First-principles data

| formula | symmetry | case | theory | remark | result |
|---|---|---|---|---|---|
| gas-phase ion-pair dissociation e⁻ + TiHF3 → TiHF2⁺ + F⁻ + e⁻ | - | - | r2SCAN-D4//ωB97X-D3(BJ) | not checked against measurements | thermochemical threshold at 0 K 11.65 eV |
| perovskite-type CaTiO3 with 1 Ca on the Ti sublattice and 1 vacancy on the O sublattice per 8 formula units | - | stress-free P1 cell, most stable ordering found, pseudocubic frame with a ≤ b ≤ c | LDA | the same calculation in r2SCAN+rVV10 missed its lab check; the cell is polar, so this may be a frozen ferroelectric's response | frequency of the a-polarised soft phonon 63 1/cm; polar soft-mode frequency ω_SM along b 95 1/cm; c-axis soft-mode frequency 150 1/cm; Δε_soft/ε_ion along a 0.14; fraction of the b-axis ionic permittivity due to the soft mode 0.31; soft-mode fraction of the ionic dielectric tensor component ε_ion,cc 0.16 |
| Ti at the Σ7 (21-30)[0001] symmetric tilt grain boundary in hcp Ru | - | substituting for Ru, 1.64 solute atoms per nm² | r2SCAN + Landauer transport | this method missed its lab check on pure metals' clean boundaries; may not be converged | additional specific resistance due to the solute 0.087 fΩ m²; ASR (area-specific resistance) 0.663 fΩ m²; mean electron reflectance 49.3 %; Landauer conductance per unit area 0.7440 ×10¹⁵ S/m² |
| bare (111) face of copper | - | reaction Zr(NMe2)4 → C8H23N4Zr* + H* (by C-H scission; Zr(NMe2)4 = tetrakis(dimethylamido)zirconium) at a full inhibitor layer of acetic acid (bound by AcOH → C2H3O2* + ½ H2; 6.7 per nm²), less one molecule per cell,, slab cell with a surface area of 1.48 nm² | rev-vdW-DF2//r2SCAN+rVV10 | not checked against measurements; an unconfirmed saddle; the inhibitors move aside, over an unknown barrier | transition-state energy relative to the separated reactants -0.11 eV; reaction barrier from the adsorbed state 0.50 eV; ΔE‡ shift of the TS level by the inhibitor (inhibited − uninhibited, best site on each) 0.57 eV |
| amorphous SiO2 with one OH group to six Si (modelled as Si36O75H6) | - | reaction Si-OH + NH3 → Si-NH2 + H2O of one molecule with one Si-OH bond, lowest found in a search over such bonds | PBE0-D3(BJ) on r2SCAN+rVV10 geometries | barely checked against measurements; the glass is a bond-switching model; probably about 0.2 eV too low, to judge by coupled cluster on molecules | transition state energy E_TS (referenced to the free gas and pristine glass) 0.84 eV |
| non-crystalline In–Ga–Zn oxide with [In]:[Ga]:[Zn] = 5:1:3 | - | O atom (bonded to 2 In and 1 Ga; 2.86 Å from the defect) at interstitial H (charge +1; as a hydroxyl; nearest metals Zn at 2.4 Å, In at 2.6 Å, Ga at 2.6 Å, In at 2.8 Å and In at 3.1 Å) | r2SCAN | not checked against measurements; a learned potential made the glass; without the cell's charged background, about 0.2 eV higher per unit of positive charge; with the core hole its sign may differ | initial-state contribution to the O 1s binding energy shift from the average over O atoms in the defect-free film 0.02 eV; O 1s BE shift (initial state only, same atom, defective minus pristine) 0.15 eV |
| gas-phase dissociation Mo(SiMe3)F5⁻ (in loosely held pieces) → MoF5 + SiMe3⁻ | - | - | ωB97M-V//ωB97X-D3(BJ) | not checked against measurements; spin-contaminated; lacks the spin-orbit correction | fragmentation energy at 0 K 4.53 eV |
| the aqueous cleavage of the Si-O bond of Si(CH3)2(OH)-OH (a cluster model of a low-k organosilicate) by HF2⁻ | - | 3 further explicit waters, etchant at 1 mol/L, associative path | ωB97M-V/C-PCM//B3LYP-D4 | this method missed its lab check; the change with temperature is unreliable | log10 of the pseudo-first-order Eyring rate constant per bond in s⁻¹ at 80 °C and 1 mol/L etchant 0.9 |
| aqueous conversion of [Sn(C5H7O2)(H2O)2]⁺ (distorted seesaw, singlet, ligand bound by 2 carbonyl O) to [Sn(C5H7O2)(H2O)]⁺ (trigonal pyramidal, singlet, ligand bound by 2 carbonyl O) | - | balanced by liquid water; ligand, in any protonation state: acetylacetonate | r2SCAN-D4/SMD//B3LYP-D4 with no outer waters | not checked against measurements | ΔG⦵ at 25 °C 6.3 kJ/mol |
| antipolar ZrO2 (orthorhombic, Pbca, No. 61) with cation-site occupancies of 6.25% Gd and 3.12% Ge and a compensating O-site vacancy fraction of 1.56% | - | zero pressure, one Zr29Gd2GeO63 SQS | LDA | not checked against measurements | energy referenced to the polar Pca21 structure -6.1 meV per formula unit |
| ML SnS (SnS structure) | - | +4% uniaxial armchair strain, no in-plane Poisson relaxation, optimization started from the polar phase | PBEsol with spin-orbit coupling | not checked against measurements | valence band maximum relative to the vacuum above (at 0.79 of the way from Γ to X) -4.611 eV; E_CBM at wave vector 0.80 × ΓY w.r.t. the vacuum above the top surface -3.411 eV |
| Cu2O(100) with 5.6 bridging OH per nm² (a model of copper's native oxide) | - | reaction Ru(PhEt)(Et-chd) → C16H21Ru* + H* (by C-H scission; Ru(PhEt)(Et-chd) = (1-ethyl-1,4-cyclohexadiene)(ethylbenzene)ruthenium), 1.43 nm² cell | rev-vdW-DF2//r2SCAN+rVV10 | not checked against measurements | energy of the adsorbed products relative to the separated reactants 0.40 eV |
| H-capped germanium (100)-(2×1) surface, one H on each atom of the dimers | - | BCl3 adsorbed, 10 Pa gas pressure, 1.28 nm² cell | transition-state theory on rev-vdW-DF2//r2SCAN+rVV10 | not checked against measurements | common logarithm of the fraction of sites occupied by the intact molecule at equilibrium at 250 °C, disregarding reactions -10.2 |
| a-SiO2 (4.1 OH/nm²) | - | reaction O-H* + Si(nPr)(OMe)3 → O-Si(nPr)(OMe)2* + MeOH (Si(nPr)(OMe)3 = trimethoxy(propyl)silane), slab cell with a surface area of 1.45 nm² | ωB97M-V//r2SCAN+rVV10 | not checked against measurements; one patch of a glass that a learned potential made; the slab has a lower form | energy of the adsorbed products relative to the separated reactants -1.31 eV; overall energy change of reaction from isolated reactants to isolated products -0.91 eV; energy of desorption of the volatile product 0.39 eV |
| hydroxylated m-HfO2(-111) with terminal and bridging OH coverages of 2.3 and 2.3 nm⁻² | - | C atom (in C5HF6O2; bonded to O and 2 C; one of 2 alike) of reacted hexafluoroacetylacetone (enol) (split into C5HF6O2 (on Hf) and H (on O)), θ = 0.76 nm⁻² | r2SCAN ΔSCF on r2SCAN+rVV10 geometries | not checked against measurements; other products may be lower; less sure, as electrons probably drifted into a level that the hole pulls down | BE(C 1s) minus that of C bonded to O and 2 C in H(hfac) gas with non-H neighbors at 1.23, 1.43 and 1.54 Å -1.65 eV; final-state (screening) part of the C 1s shift (relative to C bonded to O and 2 C in gaseous Hhfac, 1.23, 1.43 and 1.54 Å from its heavy neighbours) -1.51 eV |
| a-Al2O3 (7.2 OH/nm²) | - | reaction [C4H11O3Si]* + Mo(CO)6 → [C4H11O3Si]Mo(CO)5* + CO at a full inhibitor layer of butyltrihydroxysilane (bound by Si(nBu)(OH)3 + OH* → SiC4H11O3* + H2O; 3.6 per nm²), less one molecule per cell,, 10 Pa gas pressure, 1.11 nm² cell | transition-state theory on r2SCAN+rVV10 | not checked against measurements; one patch of a glass that a learned potential made; the reference layer relaxed to a lower form; the slab has a lower form; with estimated vibrations | Arrhenius activation energy referenced to the adsorbed state at 250 °C 1.38 eV; log10(ν / s⁻¹) of the reaction out of the adsorbed state at 250 °C 12.6; log10(k/s⁻¹) from the adsorbed state at 250 °C -0.7; common logarithm of the rate coefficient for the reverse process (per second) at 250 °C 7.6; log10 of the reaction probability at 250 °C -11.3 |
| ditantalum nitride | P-3m1, #164 | Cl randomly substituted for N, N-site fraction 9%, overall site fraction 3.0/100 | PBEsol | many defects may have changed form on relaxing | closest Cl···Cl contact 2.66 Å; d_min(Cl–N) 2.88 Å; d_min(Cl–Ta) 2.35 Å; closest N···N contact 2.89 Å; d_min(N–Ta) 2.11 Å; closest Ta···Ta contact 2.57 Å |
| the aqueous cleavage of the Si-C bond of SiF3-CH3 (a cluster model of a low-k organosilicate) by HF | - | 6 further explicit waters, etchant at 1 mol/L, associative path | LC-ωPBE-D3(BJ)/SMD//B3LYP-D4 | this method missed its lab check | Gibbs energy change ΔG for forming the prereaction complex from the separated reactants at 25 °C 33.4 kJ/mol; ΔG_TS1 referenced to the separate reactants (Si–F bond making and H transfer, T = 25 °C) 47.7 kJ/mol; relative Gibbs energy of intermediate 1 (adduct, 25 °C, separated reactants = 0) 16.8 kJ/mol; ΔG(separated reactants → transition state 2) for forming the Si–O bond at 25 °C 61.2 kJ/mol; Gibbs free energy of the second intermediate (adduct) relative to the separated reactants at 25 °C 47.8 kJ/mol; Gibbs energy of the third transition state relative to the separated reactants (Si-C breaks and H transfer, 25 °C) 150.1 kJ/mol |
| fluorinated wurtzite ZnO(10-10), with 11.9 F per nm² | - | band of the antisymmetric Zn-O stretch of O bonded to four Zn (mixed with the skeletal bend at Zn bonded to two F and two O; skeletal bend at Zn bonded to F and three O; 8 modes per cell), A_cell = 1.3 nm² | r2SCAN+rVV10 | such values missed their lab check in r2SCAN+rVV10 | minimum harmonic wavenumber among the band's modes 515 1/cm; harmonic frequency ω of the band's highest-frequency mode 559 1/cm; harmonic frequency ω seen with the IR field perpendicular to the surface plane 558 1/cm; ω_harm (E ∥ surface) 516 1/cm |
| InGaZnO4 (amorphous, quench rate = 270 K/ps) | - | Ga atom (bonded to 5 O; to 4 O without the defect; 2.44 Å from the defect) at an O vacancy holding two H (charge +2; as one H on metal and a hydroxyl; the missing O was bonded to 2 In and 2 Zn; nearest metals Zn at 1.7 Å, Zn at 1.9 Å, In at 2.9 Å, In at 3.4 Å and Ga at 3.5 Å) | r2SCAN | such values missed their lab check; a learned potential made the glass; includes a lasting rearrangement of the glass | NQCC C_Q for Ga-71 14.0 MHz; asymmetry parameter of the nuclear quadrupole interaction 0.35 |
| H_i at the Σ3 (112)[1-10] STGB in CsCl-type NiAl | - | solute concentration at the boundary of 1 atom/0.80 nm² | RPBE | not checked against measurements | change in ideal work of separation per segregant atom, Rice-Wang thermodynamic model, segregant remaining at its as-fractured site (negative if embrittling) -0.71 eV |
| H2O on the Co/Si-terminated (100) surface of CoSi | - | - | RPBE//rev-vdW-DF2 | the same calculation in rev-vdW-DF2 missed its lab check on binding energies | adsorption free energy in the harmonic approximation at 200 °C and 10 Pa 0.82 eV; adsorption free energy in the harmonic approximation at 300 °C and 10 Pa 1.04 eV; adsorption free energy in the harmonic approximation at 400 °C and 10 Pa 1.25 eV |
| o-ScRuSi | - | (001)-oriented single crystal, current in the (001) plane at 90° to [010], completely diffuse boundary scattering at the surfaces | r2SCAN + a Boltzmann size-effect model | not checked against measurements; its bulk resistivity comes from a calculation that missed its lab check | 295 K resistivity of a square nanowire, 5 nm × 5 nm cross-section 186 μΩ-cm; 295 K resistivity of a square nanowire, 10 nm × 10 nm cross-section 158 μΩ-cm; 295 K resistivity of a square nanowire, 20 nm × 20 nm cross-section 144 μΩ-cm |
| β-Si3N4(0001) with 6.0 NH2/nm² and 6.0 NH/nm² | - | band of the twist of NH2 bonded to Hf and Si (mixed with the wag of NH2 bonded to Hf and Si; the higher in wavenumber of 2 such; one mode per cell) at the reacting site after the step N-HfCl3* + NH3 → N-HfCl2(NH2)* + HCl (earlier: HfCl4 binds at N-H and loses Cl as HCl), A_cell = 1.5 nm² | r2SCAN+rVV10 | such values missed their lab check in r2SCAN+rVV10; the product may have lower forms | harmonic frequency ω 1101 1/cm |